Simulation summary

optB88-vdW gives Zn substituting for Al (site 2 of 4) in Al7P2As5 (space group I-4m2) (1 in 14) (remark: doubtful: it includes the strain energy of another functional's geometry) an energy of substitution of 1.51 eV.

rSCAN gives CsRbH2Br2Cl2 (space group C2) a calculated electronic band gap of 4.92 eV.

r²SCAN gives orthorhombic InAl3NPAs2 (space group Pmm2, no. 25) a mean Al NN distance of 2.057 angstrom.

HSE06 predicts that the (010) surface plane of orthorhombic Sc2InN3 (scandium indium nitride) (space group Pmmn, no. 59) (6.8 Å thick) has an electron affinity χ of 2.16 eV.

LDA predicts that Bi incorporated on the Te sublattice in trigonal In2Te (indium telluride) (space group P-3m1, no. 164) (1 out of 9) (remark: doubtful) has an electronic density of states near the Fermi level (within about 0.4 eV) of 0.297 states/eV per atom.

PBEsol predicts that Si incorporated on the Al sublattice (site 1 of 3) in tetragonal La2PdCu3Al4 intermetallic (space group P-4m2, no. 115) (1 out of 16) has an electronic density of states near the Fermi level (within about 0.4 eV) of 0.636 states/eV per atom.

PBEsol gives HfRh2Al5 (space group I4/mmm) an electronic density of states near the Fermi level (within about 0.2 eV) of 0.446 states/eV per atom, a G_Hill of 85.63 GPa, a VRH Young's modulus of 212.2 GPa, a second-order elastic constant C11 of 234.3 GPa, a second-order elastic constant C12 of 79.62 GPa and a second-order elastic constant C13 of 95.10 GPa.

PBEsol predicts that the neutral P vacancy (site 1 of 3) in triclinic Al3Ga2N2P3 (space group P1, no. 1) (30-atom cell, chemical potentials of the pure elements) (remark: doubtful) has a formation enthalpy of 2.78 eV.

LDA predicts that tetragonal Sc5Pt4Sn intermetallic (space group P4/mmm, no. 123) (remark: doubtful: it includes the strain energy of another functional's geometry) has an enthalpy of formation of -1.12 eV atom⁻¹.

LDA predicts that orthorhombic Ti5TaRu6 intermetallic (space group Immm, no. 71) (remark: doubtful: the average over energy may be far from the value at the Fermi level itself, and can even change the other way) has an electronic density of states near the Fermi level (within about 0.4 eV) of 0.514 states/eV per atom.

HSE06 predicts that tetragonal Ir2Ni4In2C (iridium nickel indium carbide) (space group P4/mmm, no. 123) has an electronic density of states near the Fermi level (within about 0.4 eV) of 0.242 states/eV per atom.

HSE06 gives cubic InGa3As4 (indium gallium arsenide) (space group Pm-3m, no. 221) (remark: doubtful: the cell and its end members may not have kept one structure) an excess enthalpy over a mechanical mixture of Fm-3m InAs and Fm-3m GaAs of 33.62 meV/atom.

MACE-MPA-0 (machine-learned potential) gives tetragonal Pt12Al3Ga intermetallic (space group P-42m, no. 111) a highest Γ-point phonon frequency of the simulation cell of 329.2 cm-1 and an excess enthalpy over a mechanical mixture of I4/mcm Pt3Al and I4/mcm Pt3Ga of 0.565 meV/atom.

PBEsol gives tetragonal PuOBr (space group P4/nmm, no. 129) a largest local magnetic moment (spin contribution) of 4.271 Bohr magnetons.

revPBE0 predicts that the neutral Si vacancy (site 2 of 2) in tetragonal BeMgSi2As4 (space group I-4, no. 82) (64-site supercell) has a calculated largest gap near EF of 0.846 eV, a net spin magnetisation per cell of 2 Bohr magnetons and a largest local magnetic moment (spin contribution) of 0.208 Bohr magnetons.

HSE06 predicts that the (101) surface plane of tetragonal SrNi4Ga2 intermetallic (space group I4/mcm, no. 140) (7.9 Å thick) has an electronic density of states near the Fermi level (within about 0.2 eV) of 0.418 states/eV per atom.